Computed values

crystal & system & theory & remark & segregation energy from a substitutional site in bulk Ir (negative if bound) (most stable site) [eV] \\
\hline
Ag segregated at the Σ5 (210)[001] symmetric tilt grain boundary in fcc Ir & 1 solute atom per 0.83 nm² & RPBE & the same calculation in r2SCAN missed its lab check & -1.02 \\